Al(CH3)2BrCl adsorbed on Al-terminated γ-TiAl(110) / RPBE//rev-vdW-DF2 (remark: the same calculation in rev-vdW-DF2 missed its lab check) / formation energy relative to Al(s), HBr(g), CH4(g), HCl(g) and H2(g): -1.50 eV
interstitial H near the interface of amorphous HfO2 on amorphous InGaZn4O7, 2.7 Å into the amorphous HfO2 from interface 1, bonded to 1 O at charge +1, bonded to 1 Ga + 1 Zn at charge -1, Fermi level at the VBM of amorphous InGaZn4O7, against H2 molecules / r²SCAN (remark: one site in one model; not checked against measurements) / formation energy of the defect with charge q = +1: -2.39 eV / formation energy of the defect with charge q = 0: 2.24 eV
N on O's site in amorphous In-Ga-Zn oxide (In:Ga:Zn = 2:1:1), at an O site originally bonded to In at 2.02 Å, In at 2.06 Å, In at 2.12 Å, Fermi level at the conduction band minimum, against ½N2 and ½O2 / r²SCAN (remark: a learned potential made the glass; not checked against measurements, and a related check on crystals missed; a single hole may be bound too weakly; one site in one model) / formation energy at charge 0: 4.84 eV
Mo(CH2CHCHCH) on Mo(110) / RPBE//rev-vdW-DF2 (remark: the same calculation in rev-vdW-DF2 missed its lab check) / formation energy E_f with respect to solid molybdenum and gaseous CH4 and H2: 4.90 eV
SiCl2N(C(CH3)(NCH3))(CH3) adsorbed on Ni/Si-terminated NiSi(010) (axes b < a < c) / RPBE//rev-vdW-DF2 (remark: the same calculation in rev-vdW-DF2 missed its lab check) / formation energy with respect to gaseous CH4, NH3, SiH4, HCl and H2: 3.23 eV
Nb(CH3)Cl adsorbate on NbSi2(10-12), Si-terminated / r²SCAN+rVV10//rev-vdW-DF2 (remark: the same calculation in rev-vdW-DF2 missed its lab check) / formation energy taking Nb(s), CH4(g), HCl(g) and H2(g) as the reference states: -1.68 eV
adsorbed CHCHCCH on Co/Si-terminated CoSi2(110) / r²SCAN+rVV10//rev-vdW-DF2 (remark: the same calculation in rev-vdW-DF2 missed its lab check) / reaction energy of formation from gaseous CH4 and gaseous H2: 4.64 eV
adsorbed CH2CN on N/Ti-terminated TiN(100) / rev-vdW-DF2 (remark: this method missed its lab check) / E_f [CH4(g)/NH3(g)/H2(g) reference]: 2.56 eV